short-circuited Ru(0001)/Hf0.5Zr0.5O2(111)/Ru(0001) capacitor with a polar Pca2_1 film, 6 cation planes thick, ordered alloy, hcp Ru strained to fit the film, abrupt single-domain model, polarization counted from cubic fluorite, with Ta in place of the metal of the electrode's first plane at its top interface, polarized toward the top interface by HSE06 band edges on the r2SCAN+rVV10 line-up (remark: this method missed its lab check; the film became distorted at an interface) => φ_Bn at the interface where P points from the electrode into the film 2.17 eV, electron Schottky barrier height with polarization pointing toward the interface 1.63 eV, hole Schottky barrier height with polarization pointing away from the interface 3.58 eV, φ_Bp at the interface where P points from the film into the electrode 4.12 eV
short-circuited Mo(110)/Hf0.5Zr0.5O2(001)/Mo(110) capacitor with a polar Pca2_1 film, 8 cation planes thick, ordered alloy, bcc Mo strained to fit the film, abrupt single-domain model, polarization counted from cubic fluorite, with Nb in place of the metal of the electrode's first plane at its top interface, polarized toward the top interface by LDA on r2SCAN+rVV10 geometries (remark: the same calculation in HSE06 missed its lab check) => φ_Bn at the interface where P points from the electrode into the film 1.26 eV, electron Schottky barrier height with polarization pointing toward the interface 0.95 eV, hole Schottky barrier height with polarization pointing away from the interface 2.73 eV, φ_Bp at the interface where P points from the film into the electrode 3.05 eV
a shorted capacitor of tetragonal (P4mm) BaTiO3 (001) on SrO-ended SrRuO3(001) and under Pd(001), 17 cation planes thick, ending in TiO2, cubic perovskite SrRuO3 and fcc Pd strained to fit the film, abrupt single-domain model, polarized away from the top interface, reached by spontaneous reversal from the opposite polarity by PBEsol with a finer k-mesh on r2SCAN+rVV10 geometries (remark: the same calculation in HSE06 missed its lab check; sensitive to spin; a band edge is near the Fermi level in r2SCAN+rVV10, so carriers may spill into the film) => φ_Bn at the interface where P points from the electrode into the film 0.36 eV, electron Schottky barrier height with polarization pointing toward the interface 0.04 eV, hole Schottky barrier height with polarization pointing away from the interface 1.46 eV, φ_Bp at the interface where P points from the film into the electrode 1.78 eV
short-circuited W(110)/ZrO2(001)/W(110) capacitor with a polar Pca2_1 film, 8 cation planes thick, bcc W strained to fit the film, abrupt single-domain model, polarization counted from cubic fluorite, with 1/2 H added for each outermost cation at its top interface, polarized toward the top interface by LDA on r2SCAN+rVV10 geometries (remark: the same calculation in HSE06 missed its lab check) => φ_Bn at the interface where P points from the electrode into the film 1.27 eV, electron Schottky barrier height with polarization pointing toward the interface 1.41 eV, hole Schottky barrier height with polarization pointing away from the interface 2.54 eV, φ_Bp at the interface where P points from the film into the electrode 2.40 eV
ferroelectric Pca2_1 Hf0.5Zr0.5O2(001) film sandwiched between Ta-terminated TaN(111) electrodes under short-circuit conditions, 8 cation planes thick, ordered alloy, rock-salt TaN strained to fit the film, abrupt single-domain model, polarization counted from cubic fluorite, with 1/2 O added and 1/2 H added for each outermost cation at its top interface, polarized away from the top interface by PBEsol on r2SCAN+rVV10 geometries (remark: the same calculation in HSE06 missed its lab check; an electrode reconstructed; a band edge may be pinned at the Fermi level) => φ_Bn at the interface where P points from the electrode into the film 0.20 eV, electron Schottky barrier height with polarization pointing toward the interface 1.53 eV, hole Schottky barrier height with polarization pointing away from the interface 3.87 eV, φ_Bp at the interface where P points from the film into the electrode 2.54 eV
short-circuited Hf(0001)/ZrO2(001)/Hf(0001) capacitor with a polar Pca2_1 film, 8 cation planes thick, hcp Hf strained to fit the film, abrupt single-domain model, polarization counted from cubic fluorite by PBEsol with a finer k-mesh on r2SCAN+rVV10 geometries (remark: the same calculation in HSE06 missed its lab check) => φ_Bn at the interface where P points from the electrode into the film 0.58 eV, electron Schottky barrier height with polarization pointing toward the interface 0.42 eV, hole Schottky barrier height with polarization pointing away from the interface 3.25 eV, φ_Bp at the interface where P points from the film into the electrode 3.40 eV
short-circuited TiN(111)/Al0.67Sc0.33N(0001)/TiN(111) capacitor with a wurtzite film and Ti-terminated electrodes, 8 cation planes thick, ordered alloy with zigzag chains of the rarer cation, rock-salt TiN strained to fit the film, abrupt single-domain model, with Ru in place of the metal of the electrode's first plane at its top interface, polarized toward the top interface by LDA on r2SCAN+rVV10 geometries (remark: the same calculation in HSE06 missed its lab check; the electrode is strained by up to 5.6%) => φ_Bn at the interface where P points from the electrode into the film 0.45 eV, electron Schottky barrier height with polarization pointing toward the interface 1.43 eV, hole Schottky barrier height with polarization pointing away from the interface 2.36 eV, φ_Bp at the interface where P points from the film into the electrode 1.38 eV
a shorted capacitor of wurtzite Al0.67Sc0.33N (0001) between Mo(110) electrodes, 8 cation planes thick, ordered alloy with zigzag chains of the rarer cation, bcc Mo strained to fit the film, abrupt single-domain model, with Sc in place of all the outermost cations at its top interface, polarized away from the top interface by PBEsol with a finer k-mesh on r2SCAN+rVV10 geometries (remark: the same calculation in HSE06 missed its lab check; carriers spilled into the film in r2SCAN+rVV10, so barriers and fields reflect a pinned band edge, not the interface) => φ_Bn at the interface where P points from the electrode into the film -0.44 eV, electron Schottky barrier height with polarization pointing toward the interface 1.34 eV, hole Schottky barrier height with polarization pointing away from the interface 3.43 eV, φ_Bp at the interface where P points from the film into the electrode 1.65 eV
short-circuited metal-insulator-metal stack (metal: Cu(111), insulator: wurtzite Al0.86B0.14N(0001)), 8 cation planes thick, ordered alloy with zigzag chains of the rarer cation, fcc Cu strained to fit the film, abrupt single-domain model by r2SCAN+rVV10 (remark: the same calculation in HSE06 missed its lab check; the electrode is strained by up to 6.1%) => φ_Bn at the interface where P points from the electrode into the film 3.70 eV, electron Schottky barrier height with polarization pointing toward the interface 3.09 eV, hole Schottky barrier height with polarization pointing away from the interface 1.41 eV, φ_Bp at the interface where P points from the film into the electrode 2.02 eV
short-circuited Ru(0001)/HfO2(111)/Ru(0001) capacitor with a polar Pca2_1 film, 6 cation planes thick, hcp Ru strained to fit the film, abrupt single-domain model, polarization counted from cubic fluorite, with 1/2 F added for each outermost cation at its top interface, polarized toward the top interface by PBEsol with a finer k-mesh on r2SCAN+rVV10 geometries (remark: the same calculation in HSE06 missed its lab check) => φ_Bn at the interface where P points from the electrode into the film 1.90 eV, electron Schottky barrier height with polarization pointing toward the interface 1.98 eV, hole Schottky barrier height with polarization pointing away from the interface 2.53 eV, φ_Bp at the interface where P points from the film into the electrode 2.45 eV
a shorted capacitor of polar (Pca21) Hf0.5Zr0.5O2 (001) between N-ended TiN(111) electrodes, 8 cation planes thick, ordered alloy, rock-salt TiN strained to fit the film, abrupt single-domain model, polarization counted from cubic fluorite, with 1/2 O removed for each outermost cation at its top interface, polarized away from the top interface by PBEsol on r2SCAN+rVV10 geometries (remark: the same calculation in HSE06 missed its lab check) => φ_Bn at the interface where P points from the electrode into the film 2.16 eV, electron Schottky barrier height with polarization pointing toward the interface 3.91 eV, hole Schottky barrier height with polarization pointing away from the interface 1.95 eV, φ_Bp at the interface where P points from the film into the electrode 0.20 eV
a shorted capacitor of polar (Pca21) Hf0.5Zr0.5O2 (111) between Ir(111) electrodes, 6 cation planes thick, ordered alloy, fcc Ir strained to fit the film, abrupt single-domain model, polarization counted from cubic fluorite, with 1/2 N added for each outermost cation at its top interface, polarized away from the top interface by HSE06 band edges on the r2SCAN+rVV10 line-up (remark: this method missed its lab check) => φ_Bn at the interface where P points from the electrode into the film 3.25 eV, electron Schottky barrier height with polarization pointing toward the interface 2.75 eV, hole Schottky barrier height with polarization pointing away from the interface 2.48 eV, φ_Bp at the interface where P points from the film into the electrode 2.98 eV
short-circuited W(110)/Hf0.5Zr0.5O2(001)/W(110) capacitor with a polar Pca2_1 film, 8 cation planes thick, ordered alloy, bcc W strained to fit the film, abrupt single-domain model, polarization counted from cubic fluorite, with Mo in place of the metal of the electrode's first plane at its top interface, polarized toward the top interface by HSE06 band edges on the r2SCAN+rVV10 line-up (remark: this method missed its lab check) => φ_Bn at the interface where P points from the electrode into the film 1.94 eV, electron Schottky barrier height with polarization pointing toward the interface 2.03 eV, hole Schottky barrier height with polarization pointing away from the interface 3.84 eV, φ_Bp at the interface where P points from the film into the electrode 3.75 eV
a shorted capacitor of tetragonal (P4mm) KNbO3 (001) between VN(001) electrodes, 16 cation planes thick, ending in NbO2 below and KO above, rock-salt VN strained to fit the film, started as one domain, polarized away from the top interface by PBEsol with a finer k-mesh on r2SCAN+rVV10 geometries (remark: the same calculation in HSE06 missed its lab check; sensitive to the k-mesh; carriers spilled into the film in r2SCAN+rVV10, so barriers and fields reflect a pinned band edge, not the interface) => φ_Bn at the interface where P points from the electrode into the film -0.45 eV, electron Schottky barrier height with polarization pointing toward the interface -0.18 eV, hole Schottky barrier height with polarization pointing away from the interface 2.01 eV, φ_Bp at the interface where P points from the film into the electrode 1.73 eV